DFT results

Zr3AgN [Cmcm] / DFT-r2SCAN / magnetic moment: 0.00 μB per atom
ScPd intermetallic [Pm-3m, no. 221] / r²SCAN+rVV10 / magnetic moment: 0.00 μB per atom
AgS2 [Pa-3] / DFT-r2SCAN / magnetic moment: 0.00 μB per atom
ScF3 [P6/mmm] / r²SCAN+rVV10 / magnetic moment: 0.00 μB per atom
hafnium tantalum carbide (Hf2TaC3) [Pnma, no. 62] / DFT-r2SCAN / magnetic moment: 0.00 μB per atom
AsSb3Sn2Zn2 [C2, no. 5] / r²SCAN+rVV10 / magnetic moment: 0.00 μB per atom
strontium titanium bismuth oxide (SrTi2Bi2O) [P4/mmm, no. 123] / r²SCAN+rVV10 / magnetic moment: 0.00 μB per atom
Gd3Al intermetallic [Pm-3m, no. 221] / DFT-r2SCAN / magnetic moment: 5.80 μB per atom